Langmuir–Hinshelwood step Al(CH3)3Cl* + MoO2Cl* → Al(CH3)2Cl* + MoO2(CH3)Cl* on Mo(110) / harmonic transition-state theory on optB88-vdW//rev-vdW-DF2 (remark: the same calculation in rev-vdW-DF2 missed its lab check on barriers; only an estimate, as no saddle converged; further bonds break past the saddle) / log10(k_rev/s⁻¹) at 300 °C, per site at unit coverages 2.4
reaction Ru(EtCp)(dmpd)* + O* → Ru(EtCp)* + CH3C(CH2)CHC(CH3)CH2O* on Ru(0001), dmpd: 2,4-dimethylpentadienyl / harmonic transition-state theory on RPBE//rev-vdW-DF2 (remark: the path may rise further; a lower path, on which other bonds change too, may exist; only an estimate, as no saddle converged) / log10(k_rev/s⁻¹) at 300 °C, per site at unit coverages -8.0
elementary step SiClI* + * → SiI* + Cl* on tetragonal MoSi2(112) with Si termination / harmonic transition-state theory on rev-vdW-DF2 (remark: this method missed its lab check on barriers; the surface itself rearranges) / log10(k_rev/s⁻¹) at 300 °C, per site at unit coverages 7.1